DFT results

Task: estimate the LAK on r2SCAN geometries result for an In atom (neighbours O at 2.07, 2.07, 2.08 and 2.15 Å; nearest metal In at 3.11 Å; 2.02 Å from the defect) at an O vacancy (charge +1; the missing O was bonded to 2 In and 2 Zn; nearest metals Zn at 2.0 Å, In at 2.0 Å, In at 2.1 Å, Zn at 2.2 Å and Zn at 3.1 Å) in amorphous In-Ga-Zn oxide (In:Ga:Zn = 5:1:6) (remark: not checked against measurements; a learned potential made the glass; it may ionize in a larger cell; the isotropic part lacks core polarization; this form is never the stable one in HSE06).
Answer: Fermi contact term for ¹¹⁵In 238 MHz, A$_{min}$(¹¹⁵In) (hyperfine principal value of smallest magnitude) 223 MHz, ¹¹⁵In A-tensor principal value (middle by absolute value) 226 MHz and ¹¹⁵In HFCC (largest-magnitude principal component) 266 MHz